Relaxed structures from a DFT study of Ru on Y's site in YAl3N4 (Cm)

They can include metastable forms and reference structures, such as a clean host or a free molecule. Learned potentials proposed many of the starting structures, and made any amorphous part.

A periodic cell (Al27N36RuY8, charge -1, atomic moments summing to 1.7 μB), relaxed in r2SCAN with forces of up to 0.13 eV/Å left:
72
Lattice="0 -9.8123 0 9.1326 0 5.0285 -8.6343 -4.9061 5.0669" pbc="T T T"
Y 0.044 -6.719 0.037
Y 0.045 -3.092 0.038
N 0.147 -4.906 1.239
N 0.139 -8.421 1.386
N 0.138 -1.391 1.387
Al 1.848 -8.273 2.096
Al 1.826 -4.905 2.052
Al 1.847 -1.538 2.096
Al -1.306 -4.904 2.393
Al -1.345 -11.364 2.457
Al -1.344 -8.256 2.456
N -1.179 -6.556 3.38
N 4.737 -4.906 3.428
N -1.179 -3.251 3.381
N 4.779 -8.185 3.462
N 4.779 -1.628 3.46
N -1.265 -9.81 3.552
N 1.29 -4.904 3.931
N 1.302 -11.432 3.98
N -4.658 -9.809 3.98
N 1.303 -8.188 3.98
N -4.638 -6.527 3.99
N -4.64 -3.28 3.989
Al 0.415 -6.553 4.446
Al 0.415 -3.257 4.446
Al -5.535 -11.458 4.481
Al 0.387 -9.811 4.511
Al -5.535 -8.162 4.482
Al 6.401 -8.204 4.484
Al -5.587 -4.905 4.534
Al 6.376 -4.904 4.469
Al 6.402 -1.605 4.484
Ru -8.367 -4.906 4.915
Y 3.25 -8.187 5.035
Y -2.668 -6.533 5.031
Y 3.222 -4.907 5.035
Y -2.671 -3.279 5.031
Y 3.25 -1.625 5.035
Y -2.763 -9.812 5.118
N -2.564 -11.482 6.414
N 3.345 -9.812 6.394
N -2.563 -8.144 6.414
N 3.362 -6.546 6.378
N -2.51 -4.907 6.39
N 3.36 -3.266 6.379
N -5.845 -11.475 6.53
N 0.094 -9.811 6.535
N 6.021 -8.186 6.523
N -5.844 -8.148 6.531
N 0.106 -6.555 6.481
N 6.022 -4.903 6.502
N 0.106 -3.255 6.481
N 6.021 -1.621 6.522
N -5.704 -4.906 6.615
Al 5.047 -9.81 7.142
Al 5.06 -6.535 7.139
Al 5.058 -3.272 7.139
Al -0.856 -11.451 7.16
Al -0.855 -8.172 7.161
Al -0.809 -4.905 7.171
Al -4.036 -11.473 7.532
Al 1.861 -9.811 7.517
Al -4.035 -8.151 7.532
Al 1.851 -6.575 7.462
Al -3.968 -4.906 7.534
Al 1.85 -3.237 7.464
N 1.988 -4.906 8.369
N 1.996 -11.443 8.471
N 1.996 -8.18 8.472
N -1.386 -11.45 9.035
N -1.386 -8.171 9.035
N -1.331 -4.904 9.027

A periodic cell (Al27N36RuY8, charge -2, atomic moments summing to 2.6 μB), relaxed in r2SCAN with forces of up to 0.15 eV/Å left:
72
Lattice="0 -9.8123 0 9.1326 0 5.0285 -8.6343 -4.9061 5.0669" pbc="T T T"
N 0.137 -4.905 1.275
N 0.139 -8.314 1.395
N 0.142 -1.496 1.397
N 2.938 -9.812 1.778
Al 1.85 -8.258 2.106
Al 1.823 -4.905 2.068
Al 1.851 -1.553 2.107
Al -1.326 -4.905 2.419
Al -1.344 -11.391 2.455
Al -1.344 -8.228 2.456
N -1.226 -6.545 3.42
N 4.733 -4.906 3.442
N -1.226 -3.263 3.419
N -1.245 -9.811 3.521
N 4.83 -8.159 3.481
N 4.828 -1.654 3.48
N 1.273 -4.905 3.946
N 1.272 -11.45 3.998
N -4.655 -9.808 3.966
N 1.271 -8.172 3.995
N -4.67 -6.516 3.969
N -4.669 -3.289 3.969
Al -5.73 -4.905 4.432
Al -5.538 -11.465 4.469
Al 0.386 -9.812 4.505
Al -5.538 -8.155 4.47
Al 6.439 -8.208 4.496
Al 0.382 -6.552 4.466
Al 6.371 -4.904 4.473
Al 0.382 -3.258 4.466
Al 6.438 -1.6 4.495
Y 3.246 -8.197 4.984
Ru -8.176 -4.905 5.037
Y 3.211 -4.906 5.044
Y 3.246 -1.613 4.987
Y -8.567 -11.591 5.078
Y -2.752 -9.813 5.083
Y -8.569 -8.032 5.08
Y -2.723 -6.516 5.062
Y -2.722 -3.299 5.062
N 3.373 -6.579 6.341
N 3.371 -3.234 6.341
N -2.567 -11.463 6.402
N 3.359 -9.81 6.363
N -2.567 -8.165 6.402
N -2.492 -4.908 6.427
N -5.829 -11.464 6.541
N 0.093 -9.811 6.526
N -5.828 -8.159 6.541
N 6.034 -8.183 6.535
N 0.086 -6.578 6.47
N 6.017 -4.903 6.496
N 0.085 -3.234 6.471
N 6.033 -1.623 6.532
Al -0.858 -11.447 7.15
Al 5.053 -9.809 7.127
Al -0.858 -8.176 7.149
Al 5.053 -6.543 7.129
Al 5.052 -3.264 7.129
Al -0.768 -4.906 7.215
Al 1.841 -6.582 7.421
Al 1.84 -3.23 7.423
Al -4.022 -11.463 7.538
Al 1.874 -9.81 7.484
Al -4.022 -8.162 7.538
Al -3.937 -4.906 7.594
N 1.938 -4.907 8.185
N 2.008 -11.435 8.439
N 2.006 -8.187 8.441
N -1.372 -11.436 9.03
N -1.373 -8.184 9.03
N -1.306 -4.903 9.05

A periodic cell (Al27N36RuY8, charge +3, net moment 2 μB), relaxed in HSE06 with forces of up to 0.22 eV/Å left:
72
Lattice="0 -9.8123 0 9.1326 0 5.0285 -8.6343 -4.9061 5.0669" pbc="T T T"
N 0.117 -8.456 1.18
N 0.116 -1.357 1.182
N 0.146 -4.906 1.287
Al 1.947 -8.226 2.073
Al 1.847 -4.905 2.069
Al 1.945 -1.585 2.072
Al -1.425 -11.395 2.435
Al -1.425 -8.225 2.433
Al -1.351 -4.904 2.389
N -1.197 -6.578 3.347
N -1.196 -3.229 3.348
N -1.225 -9.809 3.417
N 4.706 -4.906 3.426
N 4.768 -8.189 3.476
N 4.764 -1.622 3.476
N 1.3 -8.188 3.869
N 1.288 -4.905 3.925
N 1.297 -1.621 3.867
N -4.638 -9.81 3.969
N -4.645 -6.513 4.006
N -4.645 -3.296 4.006
Al 0.398 -9.811 4.434
Al 0.419 -6.55 4.383
Al 0.419 -3.26 4.384
Al -5.523 -11.446 4.483
Al -5.523 -8.176 4.483
Al 6.329 -8.083 4.53
Al 6.323 -4.905 4.459
Al 6.326 -1.728 4.53
Al -5.483 -4.905 4.596
Y 3.211 -8.158 5.046
Y -2.664 -6.53 5.045
Y 3.202 -4.905 5.043
Y -2.666 -3.284 5.045
Y 3.207 -1.659 5.045
Y -8.611 -11.491 5.075
Y -2.71 -9.814 5.059
Y -8.611 -8.133 5.075
N -2.568 -11.469 6.379
N 3.322 -9.814 6.356
N -2.57 -8.158 6.38
N 3.305 -6.516 6.433
N 3.305 -3.298 6.436
N -5.856 -11.475 6.514
N 0.094 -9.811 6.475
N 5.995 -8.168 6.495
N -5.857 -8.148 6.513
N 0.126 -6.553 6.489
N -2.48 -4.907 6.454
N 5.995 -4.904 6.496
N 0.127 -3.259 6.489
N 5.995 -1.641 6.494
N -5.73 -4.905 6.563
Al -0.865 -11.436 7.131
Al 5.01 -9.811 7.128
Al -0.866 -8.188 7.131
Al -0.747 -4.905 7.063
Al 5.026 -6.508 7.155
Al 5.026 -3.3 7.156
Al 1.818 -12.992 7.487
Al -4.023 -11.456 7.516
Al 1.852 -9.812 7.482
Al -4.025 -8.168 7.517
Al 1.819 -6.632 7.484
Al -3.973 -4.905 7.549
N 1.974 -11.423 8.499
N 1.974 -8.2 8.499
N 1.815 -4.903 8.726
N -1.39 -11.429 9.02
N -1.391 -8.191 9.02
N -1.171 -4.903 9.155
Ru 0.481 -4.908 10.046

A periodic cell (Al27N36RuY8, charge +2, net moment 1 μB), relaxed in HSE06 with forces of up to 0.20 eV/Å left:
72
Lattice="0 -9.8123 0 9.1326 0 5.0285 -8.6343 -4.9061 5.0669" pbc="T T T"
N 0.127 -8.447 1.218
N 0.127 -1.382 1.219
N 0.147 -4.914 1.28
Al 1.911 -8.235 2.063
Al 1.848 -4.913 2.064
Al 1.911 -1.592 2.064
Al -1.402 -11.405 2.426
Al -1.402 -8.237 2.425
Al -1.342 -4.915 2.395
N -1.227 -9.821 3.431
N -1.193 -6.583 3.355
N 4.709 -4.916 3.421
N -1.192 -3.246 3.356
N 4.767 -8.203 3.465
N 4.765 -1.629 3.465
N 1.302 -8.194 3.886
N 1.29 -4.913 3.924
N 1.3 -1.632 3.885
N -4.643 -9.819 3.966
N -4.647 -6.523 3.997
N -4.648 -3.303 3.996
Al 0.399 -9.819 4.442
Al 0.418 -6.558 4.404
Al 0.417 -3.27 4.405
Al -5.527 -11.456 4.48
Al -5.527 -8.183 4.48
Al 6.359 -8.141 4.499
Al 6.328 -4.913 4.453
Al 6.358 -1.687 4.499
Al -5.514 -4.913 4.566
Y 3.22 -8.168 5.043
Y -2.667 -6.536 5.039
Y 3.206 -4.914 5.04
Y -2.669 -3.296 5.038
Y 3.218 -1.664 5.042
Y -8.614 -11.516 5.075
Y -2.715 -9.823 5.056
Y -8.614 -8.125 5.075
N -2.569 -11.479 6.378
N 3.328 -9.822 6.359
N -2.57 -8.167 6.378
N 3.309 -6.526 6.427
N -2.494 -4.916 6.441
N 3.31 -3.305 6.428
N -5.85 -11.481 6.515
N 0.095 -9.82 6.48
N -5.851 -8.158 6.514
N 6 -8.18 6.492
N 0.119 -6.56 6.487
N -5.747 -4.913 6.55
N 6.004 -4.914 6.493
N 0.12 -3.27 6.487
N 6.001 -1.647 6.491
Al -0.862 -11.449 7.129
Al 5.023 -9.82 7.124
Al -0.863 -8.192 7.128
Al 5.034 -6.526 7.145
Al -0.77 -4.914 7.105
Al 5.035 -3.301 7.145
Al 1.823 -13.039 7.501
Al -4.026 -11.471 7.514
Al 1.855 -9.822 7.482
Al -4.027 -8.173 7.514
Al 1.823 -6.605 7.5
Al -3.99 -4.916 7.532
N 1.975 -11.44 8.494
N 1.974 -8.204 8.493
N 1.811 -4.916 8.664
N -1.391 -11.443 9.014
N -1.391 -8.195 9.013
N -1.193 -4.912 9.126
Ru 0.51 -4.916 10.069

A periodic cell (Al27N36RuY8, charge +1), relaxed in HSE06 with forces of up to 0.11 eV/Å left:
72
Lattice="0 -9.8123 0 9.1326 0 5.0285 -8.6343 -4.9061 5.0669" pbc="T T T"
Y 0.022 -6.642 0.02
Y 0.022 -3.188 0.019
N 0.135 -8.458 1.249
N 0.135 -1.374 1.249
N 0.15 -4.915 1.268
Al 1.862 -8.264 2.062
Al 1.843 -4.913 2.057
Al 1.862 -1.564 2.061
Al -1.352 -11.384 2.426
Al -1.353 -8.26 2.424
Al -1.326 -4.916 2.391
N -1.181 -6.583 3.357
N 4.714 -4.917 3.418
N -1.183 -3.249 3.358
N -1.248 -9.821 3.486
N 4.76 -8.205 3.461
N 4.757 -1.627 3.461
N 1.3 -8.197 3.917
N 1.295 -4.912 3.926
N 1.298 -1.63 3.915
N -4.652 -9.818 3.969
N -4.638 -6.528 3.988
N -4.64 -3.297 3.988
Al 0.421 -6.558 4.412
Al 6.342 -4.913 4.45
Al 0.418 -3.268 4.413
Al -5.531 -11.46 4.483
Al 0.391 -9.82 4.468
Al -5.532 -8.178 4.483
Al 6.357 -8.155 4.491
Al 6.354 -1.671 4.491
Al -5.518 -4.914 4.558
Y 3.222 -8.179 5.042
Y -2.663 -6.542 5.025
Y 3.213 -4.916 5.035
Y -2.665 -3.287 5.026
Y 3.219 -1.652 5.042
Y -2.74 -9.824 5.08
N -2.57 -11.486 6.388
N 3.331 -9.822 6.37
N -2.572 -8.157 6.387
N 3.323 -6.53 6.414
N -2.512 -4.915 6.413
N 3.323 -3.3 6.415
N -5.854 -11.487 6.519
N 0.094 -9.819 6.504
N -5.854 -8.152 6.519
N 6.011 -8.188 6.495
N 0.115 -6.555 6.489
N -5.739 -4.914 6.548
N 6.011 -4.913 6.492
N 0.117 -3.273 6.489
N 6.012 -1.64 6.495
Al -0.863 -11.452 7.138
Al 5.034 -9.82 7.127
Al -0.864 -8.188 7.139
Al 5.048 -6.534 7.137
Al -0.794 -4.914 7.101
Al 5.047 -3.293 7.137
Al 1.837 -13.051 7.502
Al -4.038 -11.48 7.514
Al 1.858 -9.822 7.501
Al -4.039 -8.165 7.515
Al 1.837 -6.593 7.5
Al -4.002 -4.916 7.519
N 1.98 -11.45 8.492
N 1.98 -8.195 8.491
N 1.851 -4.916 8.622
N -1.396 -11.45 9.017
N -1.398 -8.186 9.018
N -1.259 -4.911 9.079
Ru 0.474 -4.918 9.956

A periodic cell (Al27N36RuY8, net moment 1 μB), relaxed in HSE06:
72
Lattice="0 -9.8123 0 9.1326 0 5.0285 -8.6343 -4.9061 5.0669" pbc="T T T"
Y 0.033 -6.686 0.039
Y 0.034 -3.13 0.039
N 0.148 -8.437 1.35
N 0.153 -4.908 1.25
N 0.148 -1.381 1.351
Al 1.859 -8.262 2.095
Al 1.84 -4.907 2.058
Al 1.859 -1.553 2.095
Al -1.304 -4.91 2.402
Al -1.335 -11.373 2.455
Al -1.335 -8.258 2.454
N -1.175 -6.569 3.378
N 4.729 -4.91 3.431
N -1.175 -3.25 3.38
N -1.25 -9.815 3.537
N 4.774 -8.205 3.461
N 4.774 -1.614 3.46
N 1.297 -4.907 3.93
N -4.65 -9.812 3.982
N 1.323 -8.192 3.966
N -4.636 -6.524 3.985
N -4.637 -3.288 3.986
N 1.321 -1.621 3.967
Al 0.425 -6.556 4.438
Al 0.425 -3.259 4.439
Al -5.533 -11.459 4.485
Al 0.401 -9.813 4.503
Al -5.532 -8.166 4.485
Al 6.395 -8.184 4.474
Al -5.553 -4.907 4.525
Al 6.364 -4.907 4.462
Al 6.395 -1.629 4.474
Y -2.665 -6.54 5.027
Y 3.218 -4.907 5.037
Y -2.667 -3.281 5.027
Y -2.748 -9.814 5.111
Y 3.253 -8.177 5.058
Y 3.253 -1.641 5.057
N -2.562 -11.484 6.404
N 3.344 -9.815 6.396
N -2.563 -8.147 6.405
N 3.342 -6.527 6.407
N -2.514 -4.91 6.389
N 3.341 -3.289 6.408
N -5.843 -11.479 6.533
N 0.101 -9.813 6.529
N 6.026 -8.189 6.506
N -5.842 -8.147 6.533
N 0.114 -6.554 6.477
N 6.027 -4.906 6.501
N 0.115 -3.261 6.477
N 6.027 -1.625 6.505
N -5.737 -4.907 6.551
Al 5.05 -9.813 7.142
Al 5.06 -6.531 7.136
Al -0.793 -4.907 7.113
Al 5.059 -3.282 7.136
Al -0.851 -11.45 7.15
Al -0.851 -8.177 7.151
Al -4.029 -11.477 7.529
Al 1.863 -9.816 7.522
Al -4.03 -8.155 7.53
Al 1.839 -6.56 7.498
Al -3.993 -4.91 7.508
Al 1.838 -3.259 7.499
N 1.984 -11.454 8.494
N 1.985 -8.178 8.494
N 1.862 -4.909 8.525
N -1.385 -11.449 9.028
N -1.385 -8.176 9.028
N -1.25 -4.906 9.002
Ru 0.505 -4.91 10.002

A periodic cell (Al27N36RuY8, charge -1, net moment 2 μB), relaxed in HSE06 with forces of up to 0.16 eV/Å left:
72
Lattice="0 -9.8123 0 9.1326 0 5.0285 -8.6343 -4.9061 5.0669" pbc="T T T"
Y 0.048 -6.699 0.025
Y 0.019 -3.114 0.02
N 0.152 -4.903 1.249
N 0.229 -8.372 1.362
N 0.116 -1.438 1.366
Al 1.837 -4.901 2.049
Al 1.891 -8.242 2.097
Al 1.825 -1.545 2.082
Al -1.275 -8.256 2.434
Al -1.292 -4.91 2.408
Al -1.333 -11.391 2.455
N 4.769 -8.209 3.45
N -1.164 -6.569 3.387
N 4.728 -4.921 3.434
N -1.19 -3.266 3.409
N -1.233 -9.81 3.527
N 4.741 -1.649 3.457
N 1.299 -4.901 3.931
N 1.31 -11.433 3.975
N -4.635 -9.793 3.98
N 1.341 -8.187 3.991
N -4.634 -6.511 3.985
N -4.629 -3.266 3.986
Al 0.432 -6.552 4.448
Al -5.518 -11.44 4.484
Al 0.41 -9.806 4.503
Al -5.528 -8.153 4.489
Al 6.406 -8.217 4.461
Al -5.571 -4.884 4.533
Al 6.363 -4.924 4.463
Al 0.415 -3.259 4.451
Al 6.372 -1.654 4.463
Y -2.668 -6.551 5.014
Y 3.22 -4.892 5.038
Y -2.676 -3.278 5.041
Y 3.239 -11.432 5.057
Y -2.73 -9.817 5.099
Y 3.271 -8.154 5.064
N -2.549 -11.474 6.409
N 3.359 -9.793 6.397
N -2.565 -8.155 6.403
N 3.35 -6.505 6.412
N -2.526 -4.926 6.371
N 3.351 -3.266 6.397
N -5.804 -11.457 6.53
N 0.107 -9.809 6.533
N 6.044 -8.187 6.504
N -5.839 -8.148 6.526
N 0.117 -6.547 6.487
N 6.031 -4.904 6.508
N 0.113 -3.267 6.49
N 6.021 -1.63 6.515
N -5.724 -4.91 6.568
Al 5.067 -9.805 7.139
Al 5.068 -6.525 7.137
Al -0.814 -4.923 7.133
Al 5.061 -3.27 7.139
Al -0.842 -11.456 7.155
Al -0.853 -8.174 7.152
Al -4.022 -11.476 7.528
Al 1.876 -9.793 7.523
Al -4.043 -8.168 7.522
Al 1.852 -6.513 7.531
Al -3.988 -4.931 7.515
Al 1.857 -3.252 7.517
N 2.008 -11.426 8.486
N 2.001 -8.157 8.49
N 1.927 -4.855 8.514
N -1.391 -11.463 9.024
N -1.405 -8.2 9.019
N -1.378 -4.973 8.965
Ru 0.427 -4.901 9.957

A periodic cell (Al27N36RuY8, charge -2, net moment 3 μB), relaxed in HSE06:
72
Lattice="0 -9.8123 0 9.1326 0 5.0285 -8.6343 -4.9061 5.0669" pbc="T T T"
Y 0.026 -6.715 0.014
Y 0.02 -3.089 0.01
N 0.151 -4.905 1.238
N 0.213 -8.335 1.375
N 0.223 -1.488 1.396
Al 1.833 -4.903 2.037
Al 1.878 -8.254 2.089
Al 1.89 -1.56 2.095
Al -1.277 -8.251 2.419
Al -1.28 -4.907 2.407
Al -1.278 -1.565 2.422
N -1.175 -6.557 3.398
N 4.722 -4.908 3.439
N -1.174 -3.258 3.403
N -1.213 -9.814 3.518
N 4.732 -8.162 3.451
N 4.745 -1.649 3.451
N 1.299 -4.904 3.927
N 1.343 -11.437 4.003
N -4.628 -9.808 3.982
N 1.336 -8.185 3.996
N -4.631 -6.53 3.99
N -4.629 -3.273 3.989
Al 0.423 -6.552 4.448
Al -5.521 -11.45 4.492
Al 0.425 -9.812 4.5
Al -5.52 -8.168 4.494
Al 6.384 -8.178 4.459
Al -5.585 -4.902 4.549
Al 6.36 -4.904 4.457
Al 0.426 -3.255 4.451
Al 6.406 -1.618 4.46
Ru 8.845 -0.039 4.9
Y -2.674 -6.55 5.015
Y 3.215 -4.905 5.041
Y -2.674 -3.261 5.017
Y -2.716 -9.812 5.086
Y 3.257 -8.173 5.07
Y 3.27 -1.635 5.071
N -2.534 -4.906 6.332
N -2.555 -11.464 6.402
N 3.365 -9.81 6.408
N -2.553 -8.16 6.398
N 3.349 -6.522 6.406
N 3.353 -3.287 6.406
N -5.806 -11.453 6.523
N 0.111 -9.811 6.533
N -5.799 -8.168 6.527
N 6.024 -8.172 6.521
N 0.114 -6.54 6.49
N 6.032 -4.904 6.512
N 0.117 -3.267 6.492
N 6.025 -1.634 6.524
N -5.694 -4.904 6.583
Al 5.075 -9.809 7.142
Al 5.059 -6.529 7.144
Al -0.829 -4.901 7.123
Al 5.063 -3.278 7.144
Al -0.847 -11.452 7.155
Al -0.847 -8.17 7.152
Al -4.036 -11.458 7.519
Al 1.88 -9.812 7.53
Al -4.027 -8.168 7.523
Al -3.951 -4.906 7.536
Al 1.861 -6.509 7.556
Al 1.865 -3.3 7.55
N 2.012 -11.449 8.488
N 2.012 -8.177 8.49
N 1.966 -4.902 8.533
N -1.544 -4.888 8.878
N -1.41 -11.431 9.013
N -1.415 -8.193 9.006

A periodic cell (Al27N36RuY8, charge -3), relaxed in HSE06:
72
Lattice="0 -9.8123 0 9.1326 0 5.0285 -8.6343 -4.9061 5.0669" pbc="T T T"
N 0.151 -4.907 1.241
N 0.104 -8.415 1.385
N 0.106 -1.397 1.386
Al 1.78 -8.358 2.137
Al 1.831 -4.905 2.06
Al 1.781 -1.452 2.136
Al -1.332 -4.906 2.376
Al -1.339 -11.37 2.472
N 2.918 -9.811 2.519
Al -1.339 -8.254 2.472
Al 4.767 -9.813 2.675
N -1.245 -6.524 3.397
N 4.768 -4.907 3.434
N -1.245 -3.287 3.398
N 4.924 -8.102 3.532
N 4.922 -1.713 3.532
N -1.313 -9.812 3.571
N -4.688 -9.807 3.932
N -4.627 -6.524 3.908
N 1.286 -4.903 3.949
N -4.628 -3.281 3.906
N 1.147 -11.473 4.039
N 1.149 -8.145 4.038
Al -5.699 -4.905 4.241
Al -5.542 -11.483 4.432
Al -5.543 -8.135 4.433
Al 0.325 -9.81 4.544
Al 6.49 -8.197 4.544
Al 0.349 -6.527 4.47
Al 6.42 -4.904 4.47
Al 0.349 -3.28 4.471
Al 6.49 -1.611 4.544
Y 3.192 -8.228 4.854
Ru -8.029 -4.905 4.929
Y 3.19 -1.581 4.854
Y 3.239 -4.906 5.034
Y -8.503 -11.652 5.099
Y -2.82 -9.813 5.101
Y -8.504 -7.973 5.101
Y -2.714 -6.514 5.054
Y -2.717 -3.299 5.053
N 3.35 -9.812 6.289
N 3.355 -6.619 6.286
N 3.355 -3.193 6.283
N -2.555 -11.468 6.393
N -2.555 -8.158 6.394
N -2.539 -4.907 6.434
N -5.822 -11.484 6.534
N 0.084 -9.811 6.548
N 6.047 -8.193 6.541
N -5.823 -8.136 6.535
N 0.047 -6.561 6.473
N 6.001 -4.904 6.453
N 0.048 -3.25 6.475
N 6.047 -1.613 6.542
Al 5.036 -9.809 7.088
Al 5.053 -6.577 7.073
Al 5.052 -3.23 7.071
Al -0.852 -11.444 7.166
Al -0.852 -8.178 7.166
Al -0.797 -4.904 7.242
Al 1.82 -6.603 7.368
Al 1.821 -3.21 7.369
Al 1.888 -9.812 7.454
Al -3.989 -11.471 7.552
Al -3.991 -8.156 7.552
N 1.922 -4.907 8.123
N 2.01 -11.436 8.411
N 2.008 -8.189 8.412
N -1.305 -11.43 9.053
N -1.305 -8.19 9.054
N -1.295 -4.904 9.075

A periodic cell (Al27N36RuY8, charge -1), relaxed in HSE06:
72
Lattice="0 -9.8123 0 9.1326 0 5.0285 -8.6343 -4.9061 5.0669" pbc="T T T"
Y 0.041 -6.739 0.043
Y 0.041 -3.069 0.043
N 0.149 -4.905 1.22
N 0.175 -8.429 1.417
N 0.176 -1.384 1.422
Al 1.828 -4.904 2.043
Al 1.87 -8.268 2.111
Al 1.872 -1.541 2.112
Al -1.289 -4.906 2.395
Al -1.324 -11.36 2.458
Al -1.324 -8.266 2.457
N -1.175 -6.563 3.38
N 4.734 -4.908 3.438
N -1.175 -3.25 3.381
N 4.781 -8.202 3.454
N 4.783 -1.614 3.453
N -1.249 -9.813 3.564
N 1.291 -4.904 3.921
N 1.343 -11.431 4
N -4.65 -9.808 3.985
N 1.343 -8.19 3.998
N -4.648 -6.52 3.982
N -4.648 -3.284 3.982
Al 0.424 -6.558 4.441
Al 0.425 -3.249 4.443
Al -5.538 -11.458 4.48
Al 0.412 -9.811 4.518
Al -5.538 -8.161 4.48
Al 6.42 -8.204 4.451
Al -5.612 -4.903 4.512
Al 6.377 -4.904 4.466
Al 6.422 -1.603 4.451
Y -2.676 -6.542 5.014
Y 3.211 -4.905 5.035
Y -2.675 -3.271 5.014
Y -2.753 -9.813 5.121
Y 3.276 -8.177 5.065
Y 3.279 -1.631 5.064
N -2.561 -11.483 6.409
N 3.35 -9.811 6.409
N -2.561 -8.143 6.408
N 3.347 -6.525 6.401
N -2.517 -4.907 6.352
N 3.346 -3.284 6.401
N -5.833 -11.473 6.535
N 0.101 -9.81 6.538
N 6.028 -8.187 6.51
N -5.833 -8.148 6.535
N 0.107 -6.557 6.458
N 6.03 -4.903 6.504
N 0.108 -3.252 6.458
N 6.029 -1.62 6.509
N -5.712 -4.904 6.567
Al 5.059 -9.809 7.147
Al 5.059 -6.527 7.135
Al -0.792 -4.904 7.1
Al 5.059 -3.279 7.135
Al -0.848 -11.451 7.152
Al -0.848 -8.171 7.152
Al -4.027 -11.475 7.533
Al 1.861 -9.813 7.531
Al -4.026 -8.153 7.533
Al 1.828 -6.538 7.496
Al -3.975 -4.908 7.499
Al 1.828 -3.273 7.495
N 1.986 -11.454 8.488
N 1.985 -8.171 8.488
N 1.853 -4.904 8.465
N -1.283 -4.902 8.928
N -1.382 -11.447 9.027
N -1.383 -8.174 9.027
Ru 0.468 -4.912 10.032

A periodic cell (Al27N36RuY8, charge -1), relaxed in HSE06 with forces of up to 0.18 eV/Å left:
72
Lattice="0 -9.8123 0 9.1326 0 5.0285 -8.6343 -4.9061 5.0669" pbc="T T T"
Y 0.03 -6.72 0.029
Y 0.044 -3.093 0.031
N 0.146 -4.907 1.238
N 0.145 -8.384 1.393
N 0.189 -1.434 1.39
Al 1.829 -4.907 2.046
Al 1.848 -8.26 2.098
Al 1.872 -1.56 2.104
Al -1.306 -11.37 2.448
Al -1.293 -4.903 2.407
Al -1.33 -8.244 2.46
N -1.185 -6.552 3.401
N 4.727 -4.902 3.438
N -1.175 -3.249 3.392
N -1.24 -9.812 3.544
N 4.761 -8.186 3.455
N 4.774 -1.613 3.452
N 1.295 -4.904 3.927
N 1.336 -11.434 3.993
N -4.641 -9.816 3.981
N 1.325 -8.187 3.986
N -4.635 -6.532 3.985
N -4.637 -3.286 3.985
Al -5.534 -11.46 4.481
Al 0.411 -9.812 4.512
Al -5.529 -8.172 4.479
Al 6.397 -8.181 4.456
Al 0.419 -6.552 4.451
Al -5.579 -4.912 4.515
Al 6.366 -4.895 4.464
Al 0.423 -3.254 4.451
Al 6.414 -1.598 4.454
Y -2.674 -6.535 5.032
Y 3.212 -4.911 5.04
Y -2.67 -3.272 5.022
Y -2.74 -9.814 5.108
Y 3.257 -8.182 5.056
Y 3.27 -1.637 5.061
N -2.563 -11.477 6.408
N 3.36 -9.817 6.399
N -2.557 -8.15 6.407
N 3.352 -6.534 6.395
N -2.522 -4.901 6.371
N 3.351 -3.287 6.403
N -5.835 -11.472 6.53
N 0.105 -9.812 6.536
N -5.822 -8.158 6.53
N 6.024 -8.18 6.512
N 0.11 -6.55 6.476
N 6.031 -4.904 6.504
N 0.112 -3.257 6.475
N 6.035 -1.623 6.509
N -5.727 -4.904 6.565
Al 5.067 -9.811 7.142
Al 5.061 -6.529 7.138
Al -0.802 -4.899 7.129
Al 5.065 -3.279 7.137
Al -0.85 -11.45 7.153
Al -0.846 -8.171 7.153
Al -4.034 -11.466 7.529
Al 1.873 -9.821 7.52
Al -4.024 -8.153 7.53
Al 1.844 -6.551 7.501
Al -3.988 -4.898 7.509
Al 1.84 -3.283 7.509
N 1.993 -11.457 8.485
N 1.998 -8.185 8.481
N 1.91 -4.927 8.473
N -1.396 -11.433 9.023
N -1.389 -8.167 9.025
N -1.328 -4.872 8.957
Ru 0.481 -4.902 9.991

A periodic cell (Al27N36RuY8, charge -1, net moment 4 μB), relaxed in HSE06 with forces of up to 0.10 eV/Å left:
72
Lattice="0 -9.8123 0 9.1326 0 5.0285 -8.6343 -4.9061 5.0669" pbc="T T T"
N 0.143 -4.9 1.266
N 0.166 -1.502 1.334
N 0.182 -8.286 1.356
Al 1.835 -4.903 2.049
Al 1.877 -8.224 2.075
Al 1.86 -1.576 2.066
Al -1.32 -8.221 2.424
Al -1.312 -4.904 2.414
Al -1.319 -1.585 2.419
N 4.73 -8.178 3.441
N -1.197 -6.551 3.404
N 4.715 -4.909 3.428
N -1.199 -3.256 3.402
N 4.723 -1.647 3.443
N -1.224 -9.81 3.479
N 1.289 -4.902 3.928
N -4.632 -9.81 3.965
N 1.313 -8.181 3.963
N -4.641 -6.531 3.979
N -4.643 -3.278 3.978
N 1.304 -1.626 3.956
Al 0.409 -6.547 4.446
Al 0.404 -3.26 4.445
Al -5.525 -11.45 4.475
Al 0.405 -9.809 4.474
Al -5.525 -8.173 4.474
Al 6.363 -8.187 4.454
Al -5.591 -4.906 4.525
Al 6.344 -4.906 4.452
Al 6.352 -1.635 4.455
Ru 8.957 -9.766 5.006
Y -2.692 -6.542 5.028
Y 3.209 -4.908 5.034
Y -2.693 -3.277 5.028
Y 3.226 -1.641 5.05
Y -8.612 -11.547 5.063
Y -2.717 -9.817 5.068
Y 3.237 -8.168 5.051
Y -8.61 -8.064 5.065
N -2.565 -11.466 6.39
N 3.354 -9.813 6.381
N -2.566 -8.167 6.391
N 3.342 -6.526 6.395
N -2.544 -4.911 6.37
N 3.339 -3.285 6.394
N -5.817 -11.453 6.517
N 0.101 -9.813 6.512
N -5.824 -8.165 6.514
N 6.019 -8.174 6.503
N 0.105 -6.545 6.492
N 6.021 -4.904 6.498
N 0.105 -3.271 6.493
N 6.016 -1.636 6.5
N -5.739 -4.904 6.564
Al -0.856 -11.455 7.137
Al 5.061 -9.812 7.123
Al -0.857 -8.173 7.139
Al 5.052 -6.53 7.134
Al -0.835 -4.911 7.136
Al 5.049 -3.278 7.133
Al -4.037 -11.459 7.512
Al 1.873 -9.814 7.502
Al -4.044 -8.172 7.509
Al 1.857 -6.522 7.53
Al -4.001 -4.912 7.519
Al 1.855 -3.299 7.535
N 2.001 -11.446 8.476
N 2.001 -8.183 8.474
N 1.942 -4.912 8.524
N -1.412 -11.443 9.006
N -1.411 -8.181 9.01
N -1.456 -4.919 8.956
